Simulation summary

DFT-r2SCAN run on RuAsSe (P21/c) finished: As quadrupolar coupling constant CQ (absolute value) = 193 MHz, maximum arsenic nuclear quadrupole resonance (NQR) frequency = 96.8 MHz, Vzz(Se) = -10.8 ×10²¹ V/m², quadrupole asymmetry parameter for selenium = 0.15
DFT-HSE06 run on Dy2Si2O7 (P-1) (remark: 4f levels left out) finished: theoretical bandgap energy = 6.5 eV
DFT-r2SCAN run on Ca2GeP3Pd4 (P-4m2) finished: wavelength of the dip in reflectivity = 410 nm, minimum reflectance of the dip = 23 %
DFT-r2SCAN run on BaZrNb2O8 (barium zirconium niobium oxide) (P-3m1) finished: hole effective mass in the ab plane = 3.2 mₑ, hole effective mass along the c axis = 3.6 mₑ
r²SCAN+rVV10 run on Cl5FReTl2 (I4mm) finished: in-plane (ab) electron effective mass = 6.0 mₑ, electron effective mass along the c axis = 11 mₑ
DFT-r2SCAN run on Mn3Pt4Ga intermetallic (I4/mmm) finished: theoretical bandgap energy = 0.0 eV
DFT-HSE06 run on AcClS (P2_1/c) finished: theoretical minimum direct band gap = 4.48 eV, theoretical electronic band gap Eg with SOC included = 4.39 eV, theoretical minimum direct band gap with spin-orbit coupling = 4.47 eV
DFT-r2SCAN run on Ni2RhPt8 intermetallic (P-1) finished: V/N = 15 Å³/atom
r²SCAN+rVV10 run on CsAgWS4 (cesium silver tungsten sulfide) (P2_1/m) finished: theoretical minimum direct band gap with spin-orbit coupling = 1.89 eV
r²SCAN+rVV10 run on C5H9Al3FN2O12P3 (P-1) finished: occupation n_2p per C atom = 2.9, occupied C 2p band centre relative to the VBM = -4.72 eV, occupation n_3p per P atom = 1.1, occupied P 3p band centre relative to the VBM = -5.50 eV, occupation n_2p per O atom = 5.1, occupied O 2p band centre relative to the VBM = -3.08 eV
DFT-r2SCAN run on RuCuZn (P4/nmm) finished: ε1 at 633 nm = -6.2, imaginary part of the dielectric constant at a wavelength of 633 nm = 36
DFT-r2SCAN run on Dy7Co4InGe12 (dysprosium cobalt indium germanide) (P4/m) (remark: 4f levels left out) finished: theoretical bandgap energy = 0.0 eV
DFT-r2SCAN run on ScGe3 (scandium germanide) (Pm-3m) finished: colour parameter L* = 89, redness (a*) = 2, CIELAB b* = 2, chroma C* = 3
DFT-r2SCAN run on double perovskite Ba2O6SbY (Fm-3m) finished: convex hull distance ΔE_hull = 0.0 meV per atom, E_coh = 5.73 eV/atom, crystallographic density Dx = 6.44 g cm⁻³, E_form (SOC) = -2.949 eV/atom
DFT-r2SCAN run on Li3ScNp2Se6 (lithium scandium neptunium selenide) (C2/m) finished: V/N = 23 Å³/atom
DFT-r2SCAN run on Zr5Au3S (zirconium gold sulfide) (P6_3/mcm) finished: nearest-neighbour bond length d(Zr–S) = 2.56 Å, shortest Zr–Zr bond length = 2.81 Å, nearest-neighbour bond length d(Zr–Au) = 2.94 Å
DFT-r2SCAN run on Ca3Zn8 intermetallic (Immm) finished: Drude plasma energy ħΩ_p = 5.84 eV, rms band velocity at the Fermi level = 7.23 ×10⁵ m/s, ρ·λ = 11.0 ×10⁻¹⁶ Ω m², ħω_p,min = 4.97 eV, largest intraband plasma frequency = 6.31 eV, ρλ product along the best axis = 9.17 ×10⁻¹⁶ Ω m²
DFT-r2SCAN run on GePd2SiY (P4/nmm) finished: Vzz(Si) = -0.53 ×10²¹ V/m², quadrupole asymmetry parameter for silicon = 0.00
DFT-r2SCAN run on HfPdPt intermetallic (I4mm) finished: absorption cross section per unit volume of a small sphere in water from 400 to 700 nm = 12 μm²/μm³, absorption cross section per unit volume of a small sphere in water from 700 to 1350 nm = 6.9 μm²/μm³
DFT-r2SCAN run on Y3Zr3TaN8 (yttrium zirconium tantalum nitride) (R-3m) finished: Drude plasma energy ħΩ_p = 4.50 eV, rms band velocity at the Fermi level = 8.20 ×10⁵ m/s, ρ·λ = 20.0 ×10⁻¹⁶ Ω m², ħω_p,min = 4.47 eV, largest intraband plasma frequency = 4.56 eV, ρλ product along the best axis = 19.1 ×10⁻¹⁶ Ω m²
DFT-r2SCAN run on YPtSi (yttrium platinum silicide) (P-6m2) finished: V/N = 20 Å³/atom
r²SCAN+U run on Ba3Ti4O9 (barium titanium oxide) (C2) finished: V/N = 14 Å³/atom
DFT-r2SCAN run on CoNi3Ge2 (cobalt nickel germanide) (P-1) finished: magnetic moment per atom = 0.0 μB per atom
r²SCAN with spin–orbit coupling run on Ag2BaSe2SiTe2 (C2) finished: SOC-induced valence-band spin splitting = 1 meV, VB spin-splitting coefficient α = 0.15 eV Å, conduction-electron spin splitting = 6 meV, spin-splitting parameter α of the conduction band = 0.25 eV Å